DFT results

1. CaRhZn4 (No. 51): r2SCAN spectral position of the reflectivity minimum 440 nm, reflectance at the dip minimum 48 %